DFT results

(Mg, Mo)-codoped w-AlN with Mg on 12.5% and Mo on 4.17% of cation sites, cell and ions relaxed to zero stress, one Al40Mg6Mo2N48 SQS cell, single ferroelectric domain
functional: r²SCAN
remark: not checked against measurements
piezoelectric tensor component e33: 1.79 C/m2
piezoelectric tensor component e31: -0.58 C/m2
piezoelectric tensor component e15: -0.25 C/m2
substrate-clamped piezoelectric coefficient (e31,f): -1.23 C/m2

NH* → H* + N* on Ir(211)
functional: r²SCAN+rVV10//rev-vdW-DF2
remark: the same calculation in rev-vdW-DF2 missed its lab check
forward activation barrier from the adsorbed reactant: 1.15 eV

OH-terminated amorphous HfO2 (6.7 OH nm⁻²), reaction O-H* + Ru(cymene)(chd) → O-Ru(chd)(cymene·H)* (Ru(cymene)(chd) = (1,3-cyclohexadiene)(p-cymene)ruthenium), supercell area of 1.19 nm²
functional: r²SCAN+rVV10
remark: one patch of a glass that a learned potential made
final-state (FS) bond length of the new H–C bond: 1.09 Å
final-state (FS) bond length of the new Ru–O bond: 2.06 Å

adsorbate-free Ru(0001), surface Ru atom (bonded to 9 Ru, and to N and Hf of the adsorbate; 0.1 Å above the adsorbate-free surface's top heavy atom; one of 2 alike) beside the adsorbed product of the step Hf(NMe2)4 → Hf(NMe2)3* + NMe2*, at a coverage of 0.99/nm²
functional: RPBE ΔSCF on r²SCAN+rVV10 geometries
remark: its lab check passed, but had no case like this; the product may have lower forms
Ru 3d5/2 XPS peak position on a Fermi-referenced binding-energy scale calibrated with one measured line: 279.81 eV
Ru 3d5/2 core-level shift with respect to the substrate line: -0.18 eV

Al2O3/As-terminated In0.5Ga0.5As(001), O atom (bonded to 4 Al at 1.85 to 1.93 Å; 5.6 Å into the amorphous Al2O3 from the interface) in a stack
functional: HSE06
remark: one small model of the interface; the alloy is an ordered stand-in
IAO partial charge on O in the ground state: -0.88 e

tetragonal (P42/nmc) ZrO2 with Gd on 3.12% of the cation sites, Sc on 3.12% of the cation sites and compensating vacancies on 1.56% of the O sites, stress-free, one quasi-random Zr30GdScO63 cell
functional: r²SCAN+rVV10
remark: not checked against measurements
ε∞ (mean): 5.05

InGaZnO4 (R3m) with S on 6.25% of the O sites (3.1×10²¹ cm⁻³), crystal with Ga and Zn in separate layers, periodic array of neutral dopants, site beside 1 Ga and 3 Zn, at the undoped r2SCAN lattice, site symmetry 3m, no spin-orbit coupling
functional: HSE06 on r²SCAN geometries
remark: not checked against measurements; another form is close in energy, and other methods may prefer it
host-band free-carrier count per dopant: 0.00
calculated gap between occupied and unoccupied bands of the doped supercell at the sampled k-points: 2.535 eV

magnesium oxide (MgO) (space group Fm-3m), primary knock-on oxygen atom, 6 Mg nearest neighbours, 184-atom supercell at 0 K, initial velocity ~3° from [211] and 33° from the vector to one of those neighbours, aimed to miss the Mg atom 1.8 Å ahead by 1.1 Å
functional: r²SCAN molecular dynamics
remark: not checked against measurements
stored energy E_stored of the relaxed displacement damage from a primary knock-on atom of 74 eV: 10.05 eV

gas-phase ligand exchange SiH3N(CH3)2 + AlH3 → SiH4 + AlH2(N(CH3)2)
functional: transition-state theory with Eckart tunneling on CCSD(T)//ωB97X-D3(BJ)
remark: not checked against measurements; overstated, as the saddle lies below the reactants
log₁₀ of the rate coefficient in cm³ molecule⁻¹ s⁻¹ at 100 °C in the high-pressure limit: -9.5
log₁₀ of the rate coefficient in cm³ molecule⁻¹ s⁻¹ at 200 °C in the high-pressure limit: -10.1
log₁₀ of the rate coefficient in cm³ molecule⁻¹ s⁻¹ at 300 °C in the high-pressure limit: -10.8
log₁₀ of the rate coefficient in cm³ molecule⁻¹ s⁻¹ at 400 °C in the high-pressure limit: -11.2

gas-phase dissociative electron attachment e⁻ + ZnCl(dmae) → ZnCl + dmae⁻, dmae: 2-dimethylaminoethoxo
functional: B2GP-PLYP-D3(BJ)//ωB97X-D3(BJ)
remark: not checked against measurements
thermochemical threshold at 0 K: 2.56 eV

amorphous 4:1:1 indium-gallium-zinc oxide, O atom (bonded to 4 In; 3.05 Å from the defect) at an O vacancy (charge 0; the missing O was bonded to 3 In and 1 Zn; nearest metals In at 1.7 Å, In at 2.1 Å, Zn at 2.3 Å, In at 2.4 Å and Zn at 3.3 Å)
functional: r²SCAN
remark: such values missed their lab check; a learned potential made the glass; it may ionize in a larger cell
¹⁷O quadrupole coupling C_Q (eQV_zz/h): 2.44 MHz
quadrupolar asymmetry: 0.56

an intermediate of the gas-phase ligand exchange NbCl5 + AlH3 → NbHCl4 + AlH2Cl, singlet, with both the old and the new bonds
functional: ωB97X-D3(BJ)
aluminum–chlorine distance for the bond that the reaction forms: 2.23 Å
Mayer bond order of the Al–Cl bond formed in the reaction: 0.71

clean molybdenum (110) surface, MoCl5 adsorbed on a full inhibitor layer of benzotriazole (bound by benzotriazole → C6H5N3*; 2.0 per nm²), supercell area of 1.54 nm²
functional: rev-vdW-DF2//r²SCAN+rVV10
remark: not checked against measurements; the inhibitors move aside, over an unknown barrier
adsorption energy for molecular (undissociated) adsorption, negative if favorable: -3.14 eV

D022 TaPd3 (space group I4/mmm), (001)-oriented single crystal, current in the (001) plane at 90° to [100], completely diffuse boundary scattering at the surfaces
functional: r²SCAN + a Boltzmann size-effect model
remark: not checked against measurements; its bulk resistivity comes from a calculation that missed its lab check
ρ(295 K) of a square wire, w = h = 5 nm: 27.9 uOhm cm
ρ(295 K) of a square wire, w = h = 10 nm: 19.1 uOhm cm
ρ(295 K) of a square wire, w = h = 20 nm: 14.2 uOhm cm

SiO2 on relaxed Si0.5Ge0.5(001), O atom (bonded to 2 Si at 1.62 to 1.68 Å with an angle of 117°; 3.1 Å from the defect's centre; 0.4 Å into the amorphous SiO2 from the interface) at a Ge dangling bond (backed by two Si and one Ge) (charge 0; spin moment 1 μB; 1.4 Å into the Si0.5Ge0.5 from the interface) in a stack
functional: HSE06
remark: one small model of the interface; the alloy is an ordered stand-in
IAO partial charge on O in the ground state: -0.90 e

OH-terminated amorphous Al2O3 (7.2 OH nm⁻²), Mo(CO)6 adsorbed on a full inhibitor layer of 1-octanethiol (bound by OctSH + OH* → C8H17S* + H2O; 4.5 per nm²), less one molecule per cell,, supercell area of 1.11 nm²
functional: r²SCAN+rVV10
remark: one patch of a glass that a learned potential made; the slab has a lower form
minimum C(molecule)–H(inhibitor) distance: 2.57 Å
z(Mo, precursor) − z(top heavy atom, undisturbed layer): 1.3 Å
adsorbate net charge from Bader analysis: -0.03 e

pair of neutral Ar and Br atoms in vacuum, lowest-energy electronic solution found, vs. two non-interacting atoms
functional: scalar-relativistic r²SCAN
remark: not checked against measurements
V(r = 3 Å): 0.001 eV

acid dissociation [Ce(OH)2(H2O)5]⁺(aq) ⇌ [Ce(OH)3(H2O)3](aq) + H2O + H⁺(aq)
functional: r²SCAN-D4/SMD//B3LYP-D4 with 12 explicit outer waters
remark: the same calculation in ωB97M-V/SMD missed its lab check; the method's mean absolute error on like measurements is 2.6 log units; Ce's f orbital was held fixed, which can move it by several kJ/mol
−log Ka at 25 °C: 8.4

OH-terminated amorphous InGaZnO4 (6.9 OH nm⁻²), reaction O-[C3H9Si]* + Hf(NMe2)4 → O-Hf(NMe2)3* + [C3H9Si]NMe2 (Hf(NMe2)4 = tetrakis(dimethylamido)hafnium) at a full inhibitor layer of (dimethylamino)trimethylsilane (bound by SiMe3(NMe2) + H* → SiC3H9* + C2H7N; 3.4 per nm²), less one molecule per cell,, supercell area of 1.16 nm²
functional: optB88-vdW//r²SCAN+rVV10
remark: not checked against measurements; one patch of a glass that a learned potential made; the slab has a lower form
transition-state level, with the zero of energy at the separated reactants: 1.51 eV
activation barrier from the adsorbed state: 2.57 eV
energy of the adsorbed products relative to the separated reactants: 0.90 eV
reaction energy to the fully separated products, referenced to the separated reactants: -0.11 eV

MoO2Cl2 adsorbed on bare Rh(111), coverage 1.01 per nm², reacted: split into MoO2Cl (on Rh) and Cl (on Rh), 1 Mo-Cl bond opened
functional: rev-vdW-DF2
remark: the same calculation in r2SCAN+rVV10 missed its lab check; other products may be lower
reactive adsorption energy from the gas (negative if exothermic): -2.72 eV

pair of neutral Mo and Tc atoms in vacuum, lowest-energy electronic solution found, vs. two non-interacting atoms
functional: scalar-relativistic PBE0
remark: not checked against measurements
V(r = 0.3 Å): 10713.6 eV
V(r = 0.35 Å): 7307.2 eV
V(r = 0.4 Å): 5157.5 eV
V(r = 0.45 Å): 3617.1 eV
V(r = 0.5 Å): 2611.8 eV
V(r = 0.6 Å): 1474.6 eV

gaseous GeHFCl2, name: dichlorofluorogermane
functional: binary-encounter-Bethe (BEB) theory on Hartree-Fock orbitals with an ωB97M-V threshold
remark: not checked against measurements
Maxwell-averaged electron ionisation rate coefficient ⟨σv⟩ at Te = 2 eV: 9e-17 m³/s
Maxwell-averaged electron ionisation rate coefficient ⟨σv⟩ at Te = 3 eV: 1.1e-15 m³/s
Maxwell-averaged electron ionisation rate coefficient ⟨σv⟩ at Te = 5 eV: 9.3e-15 m³/s
Maxwell-averaged electron ionisation rate coefficient ⟨σv⟩ at Te = 10 eV: 5.8e-14 m³/s

O interstitial near the amorphous Al2O3/amorphous InGa3Zn2O8 interface, 0.9 Å into the amorphous InGa3Zn2O8 from interface 2, bonded to 1 Al + 1 In + 1 O at charge +2, bonded to 1 Ga + 1 In + 1 Zn at charge -2, Fermi level at the VBM of amorphous InGa3Zn2O8, against O2 molecules
functional: HSE06
remark: one site in one model; includes a wider rearrangement of the stack; the defect moves or rebonds away from this site; not converged with the cell's size; its depth differs with its charge; not checked against measurements
formation energy (q = -1): 3.13 eV
formation energy (q = -2): 4.24 eV

Ca-Ta codoped zincblende GaN with 4.17% and 2.08% of the cations replaced, respectively, fully relaxed, single Ga45Ca2TaN48 SQS
functional: r²SCAN+rVV10
effective coordination number (ECN) of Ga: 4.0
mean bond length of gallium atoms: 1.948 Å
effective coordination number (ECN) of Ta: 4.0
mean bond length of tantalum atoms: 1.947 Å
effective coordination number (ECN) of Ca: 4.0
mean bond length of calcium atoms: 2.221 Å